Computed values

With r2SCAN ΔSCF on r2SCAN+rVV10 geometries, we obtain for a surface Mo atom (bonded to 2 O and 10 Mo, and to O of the adsorbate; 1.1 Å below the adsorbate-free surface's top heavy atom) beside intact adsorbed EtCOOH on Mo(110) with half a monolayer of O adsorbed at three-fold hollows in a (2×1) pattern (θ = 0.89 nm⁻²) (remark: its lab check passed, but had no case like this) a Mo 3d5/2 core-electron binding energy (CEBE) from E<sub>F</sub> on a scale anchored to one measured line of 228.40 eV, a Mo 3d5/2 BE shift from the substrate signal of 0.51 eV, an initial-state component of the Mo 3d5/2 binding energy shift with respect to the substrate line of 0.60 eV and a final-state contribution to the Mo 3d5/2 core-level shift relative to the substrate peak of -0.09 eV.